{"compound": "monoclinic Hf0.5Zr0.5O2 (P21/c) alloyed with Mg and Nb at 6.25% and 12.5% of the metal sites, respectively", "system": "cell and ions relaxed to zero stress, single Hf13Zr13Nb4Mg2O64 SQS cell", "method": "r²SCAN+rVV10", "effective coordination number of Mg": 6.4, "mean bond length of Mg [Å]": 2.154, "effective coordination number of O": 3.4, "mean bond length of O [Å]": 2.117}